1. monoclinic hafnium(IV) oxide, Y–Lu defect pair (Y_Hf–Lu_Hf), charge 0, atom: Lu with 7 O at 2.13 to 2.32 Å, part of the defect: r²SCAN ground-state Bader charge of Lu 2.18 e